First-principles data

[r²SCAN] titanium nickel carbide Ti6NiC4 (space group C2/m, No. 12): bulk modulus = 157 GPa
[r2SCAN+rVV10] indium zirconium telluride InZr2Te4 (space group P-3m1, No. 164): net moment = 0.00 μB/atom
[r²SCAN] FeRh6Al3 intermetallic (space group P21/m, No. 11), (10-2)-oriented surface: surface energy = 2.13 J/m2
[r2SCAN+rVV10] LiBC(0001) slab (space group P63/mmc, No. 194): surface energy = 1.42 J/m2
[r²SCAN] scandium zinc nitride Sc2ZnN (space group Cmcm, No. 63): energy of the cheapest swap of two unlike atoms = 3.86 eV
[r2SCANh] PbTi7(CO3)16 (space group P-1): net moment = 0.00 μB/atom
[r²SCAN] Sr2GeO4 (space group P21/c, No. 14): shear modulus = 43 GPa, Young's modulus = 111 GPa
[r²SCAN] HfTiAl intermetallic (space group P-3m1, No. 164), (11-20)-oriented surface: surface energy = 1.83 J/m2
[r²SCAN] Ca16Al23SbO52 (space group I-4, No. 82): energy of formation = -3.20 eV/atom
[r²SCAN] vanadium nickel boride V2Ni21B6 (space group Fm-3m, No. 225), (311)-oriented surface, spin-paired calculation: surface energy = 2.71 J/m2
[r2SCAN+rVV10] Ca6Si2O (space group P21/c, No. 14): bulk modulus = 38 GPa
[r2SCAN+rVV10] wurtzite AlAs: net moment = 0.00 μB/atom
[r²SCAN] Sr2Ag2In intermetallic (space group C2/c, No. 15): energy of formation = -0.40 eV/atom
[r²SCAN] ordered Ba1.5Ca0.5PbO4 (space group Pm, No. 6): electronic permittivity by r2SCAN = 4.47
[r²SCAN] BaYFe2O5 (space group Pmma), (011) surface: surface energy = 0.92 J/m2
[HSE06] chalcopyrite CuAlTe2: volume = 27.7 Å³/atom